OH-terminated α-cristobalite SiO2(101) with 4.9 single Si-OH groups per nm², band of the Si-O stretch of OH bonded to Hf and Si (one mode per cell) at the reacting site before the step O-HfCl(OH)2* + H2O → O-Hf(OH)3* + HCl (earlier: HfCl4 binds at O-H and loses Cl as HCl, then H2O replaces the grafted group's Cl with OH, releasing HCl (twice)), simulation cell of 1.6 nm² by r2SCAN+rVV10 => mean bond length ⟨r⟩ of the stretching bonds 1.673 Å, interatomic force constant along the bond axis, from the Cartesian Hessian 19.2 eV/Å²
H-saturated Si(100)-2×1 (two H per dimer, one on each Si), band of the C-H stretch of CH bonded to two C (5 modes per cell) at the reacting site after the step Si-H* + SiPh(OMe)3 → Si-SiPh(OMe)2* + MeOH, simulation cell of 1.2 nm² by DFT-PBEsol (remark: the product may have lower forms) => mean bond length ⟨r⟩ of the stretching bonds 1.097 Å
(0001) surface of β-Si3N4 bearing 6.0 NH2 and 6.0 NH per square nanometer, band of the Si-N stretch of NH bonded to Hf and Si (one mode per cell) at the reacting site after the step N-H* + Hf(MeCp)2Me(OMe) → N-Hf(MeCp)2(OMe)* + CH4, simulation cell of 1.5 nm² by r2SCAN+rVV10 (remark: the product may have lower forms) => mean bond length ⟨r⟩ of the stretching bonds 1.722 Å, interatomic force constant along the bond axis, from the Cartesian Hessian 17.7 eV/Å², portion of the band attributable to the stated motion 50 %
OH/H-terminated AlN(10-10) (one OH on each surface Al, one H on each surface N), band of the Al-O stretch of OH bonded to Al (2 modes per cell) at the reacting site after the step O-H* + MoO2Cl2 → O-MoO2Cl* + HCl, simulation cell of 0.9 nm² by r2SCAN+rVV10 (remark: the product may have lower forms) => mean bond length ⟨r⟩ of the stretching bonds 1.730 Å, interatomic force constant along the bond axis, from the Cartesian Hessian 19.8 eV/Å², portion of the band attributable to the stated motion 69 %
clean Mo(110) surface, band of the symmetric Mo-O stretch of O bonded to C and two Mo (mixed with the symmetric Mo-C stretch of C bonded to three Mo, O and W; one mode per cell) at the reacting site after the step W(CO)6 → W(CO)5* + CO*, simulation cell of 1.1 nm² by rev-vdW-DF2 (remark: the product may have lower forms) => mean bond length ⟨r⟩ of the stretching bonds 2.152 Å
bare Ru(0001), band of the W-Cl stretch of Cl bonded to W (one mode per cell) at the reacting site after the step WCl4* → WCl3* + Cl* (earlier: WCl5 dissociates at its bond to Cl), 1.0 nm² cell by r2SCAN+rVV10 (remark: the product may have lower forms) => mean bond length ⟨r⟩ of the stretching bonds 2.316 Å, interatomic force constant along the bond axis, from the Cartesian Hessian 11.2 eV/Å²
clean Rh(111) surface, band of the Rh-C stretch of C bonded to Ni, O and Rh (mixed with the skeletal bend at Ni bonded to three C and three Rh; one mode per cell) at the reacting site after the step Ni(CO)4 → Ni(CO)3* + CO*, simulation cell of 1.0 nm² by DFT-PBEsol (remark: the product may have lower forms) => mean bond length ⟨r⟩ of the stretching bonds 1.928 Å
amorphous InGaZnO4 with 6.9 OH/nm², band of the O-H stretch of hydrogen-bonded OH bonded to Ga and In (one mode per cell) at the reacting site before the step O-H* + O-AlMe2* → (O)2AlMe* + CH4 (earlier: AlMe3 monomer binds at O-H and loses Me as CH4), simulation cell of 1.2 nm² by rev-vdW-DF2 (remark: one small patch, and a learned potential made the glass) => mean bond length ⟨r⟩ of the stretching bonds 0.992 Å
hydroxylated m-HfO2(001) with 7.6 bridging OH/nm², band of the O-H stretch of OH bonded to two Hf and Mo (one mode per cell) at the reacting site after the step O-H* + MoO2Cl2 → O-MoO2Cl* + HCl, simulation cell of 1.1 nm² by DFT-PBEsol (remark: the product may have lower forms) => mean bond length ⟨r⟩ of the stretching bonds 0.977 Å